Simulation summary

Q: What does hybrid DFT (HSE06) give for a Hf atom (bonded to 5 O at 1.95 to 2.19 Å; 3.7 Å from the defect's centre; 2.4 Å into the amorphous HfO2 from the interface) at a Si dangling bond (backed by three Si) (charge 0; spin moment 1 μB; 0.7 Å into the Si from the interface) in a stack of HfO2-covered Si(001) (remark: one small model of the interface)?
A: The ground-state Hf partial charge from intrinsic atomic orbitals is 1.54 e.

Q: What does hybrid DFT (HSE06) give for a Hf atom (bonded to 6 O at 2.01 to 2.16 Å; 4.0 Å from the defect's centre; 4.3 Å into the amorphous HfO2 from the interface) at interstitial O (charge -2; 5.8 Å into the amorphous HfO2 from the interface) in a stack of amorphous InGaZnO4 capped with amorphous HfO2 (remark: one small model of the interface; includes a wider rearrangement of the stack; atoms move off their sites)?
A: The ground-state Hf partial charge from intrinsic atomic orbitals is 1.55 e.